Simulation summary

With DFT-r2SCAN, we obtain for intermetallic CrRhPt4 (space group Cm) a magnetic moment per atom of 0.44 μB/atom.

Calculations on the (010) surface of monoclinic wolframite-type CuWO4 (space group P2/c) (5.5 Å film) with PBEsol+SOC (remark: not the ground state) yield a magnetic moment per atom of 0.15 μB/atom.

Calculations on intermetallic Fe4Ni5PtCu2 (space group I4/mmm) with GAM yield a magnetic moment per atom of 1.21 μB/atom.

With optB88-vdW, we obtain for Sc3NiIn2 (space group P4/mmm) (remark: doubtful: a missing or small moment may come from starting with too little spin, or none) a magnetic moment per atom of 0.00 μB/atom.

Calculations on a (110) film of NiFe (about 10 Å thick ({110} on the underlying cubic axes)) with DFT-HSE06 yield a magnetic moment per atom of 2.03 μB/atom.

With N12, we obtain for intermetallic TaV3Pt8Ni4 (space group I222) a magnetic moment per atom of 0.00 μB/atom.

With DFT-r2SCAN, we obtain for a (11-20)-oriented intermetallic PdNi surface (space group P3m1) (6.6 Å thick film) a magnetic moment per atom of 0.58 μB/atom.

Calculations on a (100)-oriented intermetallic Pt2PdNi6 surface (space group P4_2/mnm) (3.8 Å thick film) with DFT-PBEsol yield a magnetic moment per atom of 0.68 μB/atom.

Calculations on perovskite SmVO3 with MS-PBEl (remark: doubtful) yield a magnetic moment per atom of 0.78 μB/atom.

With DFT-PBEsol, we obtain for DyNi2Si2 (space group I4/mmm) a magnetic moment per atom of 0.98 μB/atom.

Calculations on a 2D sheet of vanadium selenide (VSe5) (space group Cmcm) (2 layers thick) with r2SCAN+rVV10 yield a magnetic moment per atom of 0.17 μB/atom.

Calculations on dicobalt germanide (Co2Ge) (space group P4/nmm) with DFT-PBEsol yield a magnetic moment per atom of 0.61 μB/atom.

Calculations on manganese iron sulfide (MnFeS3) (space group P2_1/m) with DFT-HSE06 yield a magnetic moment per atom of 1.01 μB/atom.

Calculations on a (11-20) slab of scandium vanadium oxide (ScVO3) (space group R-3) (10.3 Å thick film) with DFT-r2SCAN yield a magnetic moment per atom of 0.40 μB/atom.

Calculations on a (101) slab of copper cobalt bromide (Cu2CoBr4) (space group I-42m) (4.9 Å thick film) with DFT-PBEsol yield a magnetic moment per atom of 0.43 μB/atom.

Calculations on a (110) film of CrIr4 (about 8 Å thick ({210} on the underlying cubic axes), with Au for the outermost Ir) with DFT-HSE06 yield a magnetic moment per atom of 0.51 μB/atom.

With DFT-HSE06, we obtain for a (10-10)-oriented intermetallic PdNi5 surface (space group P-3m1) (8.8 Å thick film) (remark: doubtful: the cells may be in different spin or electronic states, so their differences needn't come from the stated change) a magnetic moment per atom of 0.81 μB/atom.

With DFT-PBEsol, we obtain for a (110)-oriented intermetallic RhPdNiAl surface (space group F-43m) (8.4 Å thick film) a magnetic moment per atom of 0.22 μB/atom.

Calculations on MnS2 (space group R-3m) with vdW-DF2 yield a magnetic moment per atom of 0.98 μB/atom.

With DFT-HSE06, we obtain for a (010) thin film of ferrous pyrophosphate (Fe2P2O7) (slab thickness of about 12 Å) a magnetic moment per atom of 0.73 μB/atom.

Calculations on a (100) thin film of intermetallic FePtNi (thickness ≈ 8 Å, indices referred to the ordered cell, Mn substituted for the outermost Fe) with DFT-r2SCAN yield a magnetic moment per atom of 1.55 μB/atom.

With rMS-RPBEl, we obtain for calcium lanthanum cobalt phosphide (CaLaCo4P4) (space group P4/mmm) a magnetic moment per atom of 0.27 μB/atom.

With HSE03, we obtain for a (11-20) slab of niobium vanadium carbide (NbV2C2) (space group R-3m) (7.5 Å thick film) a magnetic moment per atom of 0.17 μB/atom.

With DFT-r2SCAN, we obtain for barium silver vanadium telluride (BaAgVTe3) (space group P2_1/m) a magnetic moment per atom of 0.34 μB/atom.

Calculations on TiAu2 (space group I4/mmm) with DFT-HSE06 yield a magnetic moment per atom of 0.26 μB/atom.

Calculations on the (100) surface of Mn3Al2B2 (space group Cmmm) (4.3 Å film) with DFT-PBEsol (remark: doubtful) yield a magnetic moment per atom of 0.96 μB/atom.

Calculations on a (100) slab of strontium cobalt ruthenium germanide (SrCoRuGe2) (space group I-4m2) (4.1 Å thick film) with PBEsol+SOC yield a magnetic moment per atom of 0.28 μB/atom.

With DFT-PBEsol, we obtain for a (100) film of Fe2Pt2Ni5 (about 12 Å thick (on the ordered crystal's own axes), with Mn for the outermost Ni) a magnetic moment per atom of 1.64 μB/atom.

With DFT-PBEsol, we obtain for barium ruthenium iron oxide (Ba3RuFe2O9) (space group P-3m1) a magnetic moment per atom of 0.65 μB/atom.

Calculations on a (110)-oriented intermetallic CrAu8 surface (space group I4/mmm) (12.2 Å thick film) with DFT-PBEsol yield a magnetic moment per atom of 0.47 μB/atom.

With DFT-r2SCAN, we obtain for MnHgTe2 (space group R-3m) a magnetic moment per atom of 0.81 μB/atom.

Calculations on a (001)-oriented NaCl-type cerium antimonide surface (6.3 Å thick film) with optPBE-vdW yield a magnetic moment per atom of 0.48 μB/atom.